PET-OMAD-S (machine-learned potential) gives InAl2GaAs2Sb2 in Pm (-0.75% biaxial strain in the (010) plane) a lowest ω_opt(Γ) (< 0 if imaginary) of 36.15 cm⁻¹.

r2SCAN gives Ca₄La₄IrRu in I4/mmm (+0.5% isotropic strain within the (001) plane) a lowest ω_opt(Γ) (< 0 if imaginary) of -47.74 cm⁻¹.

PET-OMAD-S (machine-learned potential) gives NaCu3Se2 in P-3m1 a lowest ω_opt(Γ) (< 0 if imaginary) of 42.65 cm⁻¹.

PBEsol gives In4N2AsSb in Pmm2 a lowest ω_opt(Γ) (< 0 if imaginary) of 43.24 cm⁻¹.

HSE06+D3(BJ) predicts that NaTaOCl4 in C2 (-1.6% biaxial strain in the (100) plane) has a lowest ω_opt(Γ) (< 0 if imaginary) of 40.98 cm⁻¹.

PET-OMat-S (machine-learned potential) predicts that HfNbRh₆ in P4/mmm has a lowest ω_opt(Γ) (< 0 if imaginary) of 114.5 cm⁻¹.

r²SCAN+D3(BJ) predicts that ScSb₃SeTe₅ in Pm has a lowest ω_opt(Γ) (< 0 if imaginary) of 42.63 cm⁻¹.

r2SCAN predicts that ordered FeSn₀.₅Ge₀.₅ in Fm3̄m (lattice fixed to that of Fe₂AlGe) has a lowest ω_opt(Γ) (< 0 if imaginary) of 241.5 cm⁻¹.

PBEsol predicts that Ba₂AuO₂Cl in R3̄m (+2% (112̄0) biaxial strain, out-of-plane dimension fixed) has a lowest ω_opt(Γ) (< 0 if imaginary) of 38.25 cm⁻¹, an average high-frequency dielectric constant of 3.698 and a zero-frequency electronic refractive index (directional average) of 1.923.

rVV10 predicts that 2H-MoTe₂ (under +4.5% shear between [11̄00] and [0001]) has a lowest ω_opt(Γ) (< 0 if imaginary) of 19.20 cm⁻¹.

HSE06 predicts that K₂Li₄BiSb in Pmm2 (uniaxial ε_[001] = -2.25%, ε⊥ = 0) has a lowest ω_opt(Γ) (< 0 if imaginary) of 64.88 cm⁻¹.

PBEsol predicts that Ca₂OTe in P4/nmm has a lowest ω_opt(Γ) (< 0 if imaginary) of 58.33 cm⁻¹, an average high-frequency dielectric constant of 5.927, an αV/3 (300 K) of 13.32 ×10⁻⁶ K⁻¹, a linear thermal expansivity normal to the c-axis at 300 K of 12.69 ×10⁻⁶ K⁻¹, a linear thermal expansion coefficient parallel to the c axis at 300 K of 14.57 ×10⁻⁶ K⁻¹ and a mode-averaged Grüneisen parameter at T = 300 K of 1.330.

HSE06+D3 gives α-HgS (under +2.25% shear between [0001] and [11̄00]) a lowest ω_opt(Γ) (< 0 if imaginary) of 32.56 cm⁻¹.

LDA+U predicts that zinc blende ZnSe in F4̄3m (+2.25% uniaxial strain parallel to [110]) has a lowest ω_opt(Γ) (< 0 if imaginary) of 214.8 cm⁻¹, an average high-frequency dielectric constant of 6.999 and a zero-frequency electronic refractive index (directional average) of 2.646. Measurements on unstrained ZnSe (F-43m) find an electronic permittivity of 5.7 and a refractive index of 2.4 (infrared).

BEEF-vdW predicts that CsCl-type RhIn in Pm-3m (-3% biaxial strain in the (001) plane) has a lowest ω_opt(Γ) (< 0 if imaginary) of 158.5 cm⁻¹.

r2SCAN gives CaNiGeSi₂ in I4mm a lowest ω_opt(Γ) (< 0 if imaginary) of 120.5 cm⁻¹.

HSE06 predicts that L11 PtCu in R3̄m (+1.5% isotropic strain within the (112̄0) plane) has a lowest ω_opt(Γ) (< 0 if imaginary) of 96.67 cm⁻¹.

vdW-DF2 gives GeClBr in C2/m a lowest ω_opt(Γ) (< 0 if imaginary) of 36.15 cm⁻¹.

PBEsol predicts that Y₃CuZn₂Al₃ in P6̄2m has a lowest ω_opt(Γ) (< 0 if imaginary) of 114.5 cm⁻¹, a phonon contribution to the basal-plane electrical resistivity at 300 K of 64.35 μΩ-cm, a phonon resistivity ρph parallel to c at T = 300 K of 53.07 μΩ-cm, a λ of 0.395 and an electron mean free path (EMFP) at 300 K of 4.492 nm.

SevenNet-0 (machine-learned potential) gives Sc₆TaNbO₂ in Fm3̄m a lowest ω_opt(Γ) (< 0 if imaginary) of -155.4 cm⁻¹.

PBEsol gives YScIn₂N₄ in C2/m (-2.4% isotropic strain within the (001) plane) a lowest ω_opt(Γ) (< 0 if imaginary) of 115.4 cm⁻¹, an average high-frequency dielectric constant of 8.896 and a zero-frequency electronic refractive index (directional average) of 2.983.

PBEsol predicts that InGa₂Al₂As₅ in Cm has a lowest ω_opt(Γ) (< 0 if imaginary) of 51.92 cm⁻¹.

PBEsol gives ordered HgS₀.₃₇₅Se₀.₆₂₅ in R3m (remark: metallic, and in good metals electrons carry most of the heat; the lattice part leaves out scattering by electrons, so may be too high) a lowest ω_opt(Γ) (< 0 if imaginary) of 12.78 cm⁻¹, an average lattice thermal conductivity at 300 K of 0.894 W/m·K, a lattice thermal conductivity κ⊥ (normal to c) at 300 K of 0.834 W/m·K, a lattice thermal conductivity κL along c at 300 K of 1.016 W/m·K and a direction-averaged lattice contribution to the thermal conductivity at 300 K with every element isotopically pure of 0.897 W/m·K.

PBEsol predicts that WTiC in P-3m1 has a lowest ω_opt(Γ) (< 0 if imaginary) of 71.56 cm⁻¹.